Simulation summary

Formula, Space group, Functional, Mean energy of a set of vacancies [eV]
tetragonal Ni6 W1 Zn1, No. 123, r2SCAN, 1.53